Simulation summary

Calculations on cubic PdSi (space group Pm-3m) with LAK yield a density of states within about 0.2 eV of the Fermi level of 0.339 states/eV per atom and a mean Fermi velocity of 9.244 10⁵ m/s.
With DFT-r2SCAN, we obtain for orthorhombic ZrGeO4 (space group Cmmm) (-0.75% biaxial strain in the (010) plane) an energy relative to the unstrained cell of 2.981 meV/atom and a mean in-plane stress, positive in tension of -5.311 GPa.